DFT results

r2SCAN run on Zn2AsN3 (space group Imm2) finished: rigidity modulus = 85 GPa, elastic modulus = 219 GPa